Simulation summary

crystal & symmetry & case & method & remark & result \\
\hline
the reaction Si3H8* + Cl* → SiH3SiH2SiH2* + HCl* on Si-terminated hexagonal MoSi2(10-11) & - & - & RPBE//rev-vdW-DF2 & not checked against measurements; a bond is so stretched that an adsorbate may be little more than its pieces & reaction energy (each species adsorbed separately) 0.44 eV \\
TiN & Fm-3m & F trapped at a vacancy of Ti, F next to 3 Ti and 4 N & r2SCAN & - & vibrational energy ħω of F in the fixed host (lowest of three modes) 37 meV; vibrational energy ħω of F in the fixed host (middle of three modes) 62 meV; vibrational energy ħω of F in the fixed host (highest of three modes) 62 meV \\
gaseous SiF3(O2CH) & - & - & PBE0-D3(BJ) & - & Si-F distance (centre to ligand) 1.562 Å; shortest Si-O distance (centre to ligand) 1.642 Å; longest Si-O distance (centre to ligand) 2.913 Å; intrinsic atomic orbital charge on the central Si 2.09 e; Bader charge on the central Si 3.33 e \\
amorphous SiO2 with 1.4 free OH per nm² & - & etch step (*O)3SiF + HCl(g) → (*O)2SiClF + *OH (HCl breaking the Si-O back bond), at the Si that starts bonded to F at 1.58, O at 1.63, O at 1.63 and O at 1.65 Å, whose 1.65 Å bond breaks, 1.45 nm² cell & rev-vdW-DF2//r2SCAN+rVV10 & r2SCAN+rVV10 missed its lab check on barriers; one patch of a glass that a learned potential made; one site of one small amorphous model; other bonds change too; the surface is metastable, as it has a lower form & activation barrier (from the adsorbed state) 1.33 eV; transition-state energy (relative to the separated reactants) 0.88 eV; reverse barrier 1.99 eV; overall barrier (largest rise from any state to a later one) 1.33 eV \\
Sc-doped polar orthorhombic HfO$_{2}$ (Pca2₁) with Sc on 6.25% of cation sites and charge-compensating vacancies on 1.56% of O sites & - & (001) film at +2% biaxial strain, one quasi-random Hf30Sc2O63 cell & LDA & not checked against measurements & mean static permittivity (at fixed strain) 22.9; static permittivity normal to the film (at fixed strain) 22.8; mean optical permittivity 5.11; static permittivity along the long axis a (at fixed strain) 20.3; static permittivity along b (at fixed strain) 25.6; static permittivity along the polar axis c (at fixed strain) 22.8 \\
wurtzite cadmium selenide & - & Ta-for-Cd substitution (Ta$_{\mathrm{Cd}}$), in the growth that favours it most, with chemical potentials relative to the elements of -0.11 eV for Ta and -0.07 eV for Cd & r2SCAN+rVV10 with HSE06 band edges & not checked against measurements & formation energy with Fermi level at valence band top (charge +2) -0.26 eV; formation energy with Fermi level at valence band top (charge +1) 0.80 eV; formation energy with Fermi level in mid gap 1.33 eV \\
NiSi (nickel monosilicide) & No. 62 & Ga interstitial (Ga$_{\mathrm{i}}$) & optB86b-vdW on r2SCAN geometries & not checked against measurements; it pushes an atom of Ni off its site & solution energy (against bulk Ga) 2.67 eV \\
gaseous HfCp2H2 & - & name: bis(cyclopentadienyl)dihydridohafnium & ωB97M-V//ωB97X-D3(BJ) & not checked against measurements & vertical ionization energy 8.96 eV; adiabatic ionization energy (the cation is rearranged) 6.88 eV; adiabatic electron affinity 0.20 eV; anion vertical detachment energy 0.30 eV \\
the reaction CO* → C* + O* on Rh(211) precovered with 7.5 O per nm² & - & 1.07 nm² cell & optB88-vdW//rev-vdW-DF2 & the same calculation in rev-vdW-DF2 missed its lab check on clean surfaces' barriers; the layer rearranges into a higher form than its reference, and a lower one may exist; the barrier may be too low, as DFT didn't follow the whole path & activation barrier from the adsorbed reactant 2.91 eV; reverse activation barrier from the separately adsorbed products 1.32 eV; energy of the transition state relative to the gas-phase reactant 1.31 eV; energy of the transition state less that on the clean surface, both relative to the gas 1.64 eV \\
amorphous WO3 with 4.1 OH per nm² (a model of tungsten's native oxide) & - & reaction O-H* + MoCl5 → O-MoCl4* + HCl at a full inhibitor layer of butylphosphonic acid (bound by BuPO3H2 + OH* → PC4H10O3* + H2O; 1.4 per nm²), 1.46 nm² cell & HSE06-D3(BJ)//r2SCAN+rVV10 & not checked against measurements; one patch of a glass that a learned potential made; the separated products may be too high & reaction energy (from the separated reactants to the separated products) 0.56 eV \\
amorphous multicomponent oxide with In, Ga and Zn cations in a mole ratio of 2:1:3 & - & O atom (bonded to 3 In and 1 Zn at 2.00 to 2.46 Å), defect-free, quenched sample 1 & LAK on r2SCAN geometries & such values missed their lab check; a learned potential made the glass & quadrupole coupling C_Q of ¹⁷O 3.89 MHz \\
layered hexagonal GaN co-doped with 25 cat% Zn and 25 cat% Ti, held flat & - & stress-free, one quasi-random Ga24Zn12Ti12N48 cell & LDA & not checked against measurements & lattice constant a 3.341 Å; lattice constant c 4.506 Å \\
a free-standing (001) film of 6 cation layers cut from polar orthorhombic (Pca21) Hf0.5Zr0.5O2 & - & polar axis c, Hf and Zr in alternate planes, with 1 H2O taken up on each face per 26 Å² cell, faces named by its polarization as cut & r2SCAN+rVV10 & this method missed its lab check; the film left that phase as it relaxed, and what it became depends on the search; rough, as the bare film leaves this phase & energy change from the bare film (per H2O taken up, negative if favorable) -1.955 eV \\
amorphous multicomponent oxide with In, Ga and Zn cations in a mole ratio of 5:1:3 & - & O atom (bonded to 3 In and 1 Zn at 2.06 to 2.46 Å), defect-free, quenched sample 3 & r2SCAN & such values missed their lab check; a learned potential made the glass & quadrupole coupling C_Q of ¹⁷O 3.42 MHz; field-gradient asymmetry η 0.66 \\
InGaZnO$_{4}$ in a low-density amorphous state at 5.53 g/cm³ & - & O atom (neighbours In at 2.07 Å (which has 6 O), In at 2.10 Å (5 O), In at 2.12 Å (5 O); 2.43 Å from the defect) at an O vacancy (charge +2; the missing O was bonded to 2 In, 1 Ga and 1 Zn; nearest metals Zn at 2.2 Å, In at 2.5 Å, In at 2.6 Å, Ga at 3.0 Å and Ga at 3.3 Å) & r2SCAN & not checked against measurements; a learned potential made the glass; includes a lasting rearrangement of the glass; without the cell's charged background, about 0.2 eV higher per unit of positive charge; with the core hole its sign may differ & initial-state O 1s binding-energy shift (relative to its element's mean in the defect-free film) -0.66 eV; initial-state O 1s binding-energy shift (relative to the same atom without the defect) -0.59 eV \\
model 3 of the SiO$_{2}$/Si(001) interface & - & Si atom (bonded to 2 O at 1.64 to 1.92 Å and 2 Si at 2.35 to 2.38 Å; 4.1 Å from the defect's centre; 0.9 Å into the Si from the interface) at a Si vacancy (charge 0; 0.6 Å into the Si from the interface) in a stack & r2SCAN ΔSCF on HSE06 geometries & atoms' shifts narrowly missed their lab check; one small model of the interface; includes a wider rearrangement of the stack; atoms move off their sites; the frozen core made Si's shifts 12% too large in test molecules & core-level Si 2p binding-energy shift (relative to the same atom without the defect) 0.21 eV \\
CF$_{4}$ on a-Al$_{2}$O$_{3}$ with 7.2 F per nm² & - & coverage 0.90 per nm², intact & r2SCAN+rVV10 & one small patch, and a learned potential made the glass; the surface is metastable, as it has a lower form & net Bader charge on the adsorbate -0.01 e; vacuum level shift on adsorption -0.41 eV \\
calcium–barium neutral-atom pair in isolation & - & lowest electronic state found, classical scattering by the repulsive part of the potential, by centre-of-mass energy & scalar-relativistic LDA & not checked against measurements; the basis may hold a barely bound electron too tightly & momentum-transfer cross section (at 1000 eV) 1.47 Å²; momentum-transfer cross section (at 3000 eV) 0.737 Å² \\
N adsorbed on clean Al(111), coverage 14.5 nm⁻² & - & 0.83 nm² cell & r2SCAN+rVV10 & a rebuilt layer, which a real surface needn't reach; from a provisional projection & mean N-Al ICOHP (added N bonded to 3 Al) -6.81 eV; mean N-Al bond order ICOBI (added N bonded to 3 Al) 0.81 \\
C (carbon) & No. 227 & in compression along [100], other stresses relaxed & r2SCAN & - & transverse strain (along [010], at 0.8% compressive strain) 0.1 %; transverse strain (along [010], at 2% compressive strain) 0.2 %; transverse strain (along [010], at 4% compressive strain) 0.5 %; transverse strain (along [010], at 6% compressive strain) 0.8 %; transverse strain (along [010], at 8% compressive strain) 1.2 %; transverse strain (along [010], at 10% compressive strain) 1.6 % \\
the gas-phase ion-pair formation e⁻ + BN → N⁺ + B⁻ + e⁻ & - & parent molecule: boron mononitride & CCSD(T)//ωB97X-D3(BJ) & not checked against measurements & thermochemical threshold energy at 0 K 18.57 eV \\
reaction Ru(MeCp)2(g) + 12 NH3(g) → Ru(s) + 12 HCN(g) + 19 H2(g) & - & - & CCSD(T) with measured sublimation enthalpies & - & reaction enthalpy at 298 K 20.51 eV \\
Ge:As (Fd-3m, [As] = 3.4×10²⁰ cm⁻³, 0.781% of Ge sites) & - & periodic array of neutral dopants, at the undoped r2SCAN lattice, no spin-orbit coupling, conduction band edge taken at L & TASK on r2SCAN geometries & the same calculation in HSE06 missed its lab check; the sampled k-points may miss some valleys & rise of the absorption edge (undoped host with as many electrons in jellium) 0.370 eV; optical effective mass (undoped host with as many electrons in jellium) 0.149 m_e; unscreened plasma energy (undoped host with as many electrons in jellium) 1.78 eV \\
the reaction C2* → 2 C* on Si-terminated Mo3Si(110) & - & - & r2SCAN+rVV10//rev-vdW-DF2 & the same calculation in rev-vdW-DF2 missed its lab check & activation barrier from the adsorbed reactant 1.89 eV \\
aluminum adatom on free-standing single-layer 1T-PtSe$_{2}$ & - & - & r2SCAN+rVV10 & the same atoms are lower as another defect; such values missed their lab check & transition level above valence band (+2/+1) -0.54 eV; transition level below conduction band (+2/+1) 2.11 eV; transition level relative to the vacuum level (+2/+1) -6.49 eV \\
Si(100)-(2×1) surface with every surface dimer terminated by one H per atom & - & etch step (*Si)2(*SiH)SiH + H2(g) → (*Si)(*SiH)SiH2 + *SiH (H2 breaking the Si-Si back bond), 1.18 nm² cell & ωB97M-V//r2SCAN+rVV10 & not checked against measurements & adsorption energy before reaction (negative if bound) -0.08 eV; reaction energy (from the separated reactants to the product) 0.45 eV \\
the gas-phase dissociative ionization e⁻ + Cu(NHMe) → Cu⁺ + NHMe + 2 e⁻ & - & - & ωB97M-V//ωB97X-D3(BJ) & not checked against measurements & thermochemical threshold energy at 0 K 9.85 eV \\
an isolated pair of neutral B and Nb atoms & - & lowest electronic state found, head-on collision, by centre-of-mass energy & scalar-relativistic LDA & not checked against measurements & distance of closest approach (at 1 eV) 1.361 Å; distance of closest approach (at 3 eV) 1.308 Å; distance of closest approach (at 10 eV) 1.187 Å; distance of closest approach (at 30 eV) 1.009 Å; distance of closest approach (at 100 eV) 0.786 Å; distance of closest approach (at 300 eV) 0.575 Å \\
dissociative electron ionisation of isolated Si(SiCl$_{3}$)Cl (products: SiCl, SiCl$_{3}$⁺, 2 e⁻) & - & - & CCSD(T)//ωB97X-D3(BJ) & not checked against measurements & thermochemical threshold energy at 0 K 10.39 eV \\
transformation of Si(OH)$_{3}$(OB(OH)$_{2}$) into S(O)$_{2}$(OH)(OB(OH)$_{2}$) by aqueous H$_{2}$SO$_{4}$ with Si(OH)$_{4}$ as the by-product & - & undissociated molecules at 1 mol/L in pure water, no explicit solvent & PBE0-D3(BJ)/SMD//B3LYP-D4 & checked against only a few measurements & Gibbs energy of reaction at 25 °C 14.0 kJ/mol \\
*NiCl$_{2}$ + *SiCl$_{3}$ → *NiCl + *SiCl$_{4}$ on Si-terminated NiSi$_{2}$(111) & - & - & harmonic transition-state theory on RPBE//rev-vdW-DF2 & a lower minimum lies just before the saddle; only an estimate, as no saddle converged; further bonds break past the saddle & log10 of the forward rate constant in s⁻¹ (200 °C, per site at unit coverages) 2.7; log10 of the forward rate constant in s⁻¹ (300 °C, per site at unit coverages) 4.2; log10 of the forward rate constant in s⁻¹ (400 °C, per site at unit coverages) 5.3 \\
wurtzite gallium nitride & - & Mn–vacancy defect pair (Mn$_{\mathrm{Ga}}$–v$_{\mathrm{Ga}}$), net spin 4 μB at charge +1 and 5 μB at charge 0 & HSE06 & the spin is unsure & transition level above valence band (+1/0) 0.97 eV; transition level below conduction band (+1/0) 2.25 eV \\